First-principles data

crystal	space group	theory	result
Sr3ZnAl3	C2/m	DFT (r2SCAN)	plasma energy 2.90 eV; rms band velocity at the Fermi level 4.38 ×10⁵ m/s; ρ·λ 28.0 ×10⁻¹⁶ Ω m²; minimum plasma frequency 1.51 eV; maximum plasma frequency 4.34 eV; ρ × λ (best axis) 13.2 ×10⁻¹⁶ Ω m²
V2AuO6	Ibam	hybrid DFT (HSE06)	calculated minimum direct band gap 1.72 eV; calculated Eg (with SOC) 1.50 eV